DFT results

InGaZnO4 (space group P2/m), Si on Ga's site next to Zn on Ga's site, Ga and Zn ordered in rows, charge +1, spin 1/2, about C1 symmetry, nucleus: Zn with 4 O at 1.94 to 1.99 Å, 2.5 Å from the atom with the most spin by HSE06 => C_Q(⁶⁷Zn) -7.06 MHz, η_EFG 0.81, spin density integrated over the atom's Voronoi cell 0.010 electrons, net s-electron spin within the atom's projector augmented-wave sphere -0.005 electrons, p-projected spin magnetization within the atom's PAW sphere -0.006 electrons, d contribution to the site's PAW-sphere spin magnetisation 0.022 electrons